NiHfAs (P6₃/mmc) by HSE06 hybrid DFT -> cell volume per atom 15.5 Å³ per atom
RhIrHfMg (F4̄3m) by SevenNet-l3i5 (machine-learned potential) -> B_0 172 GPa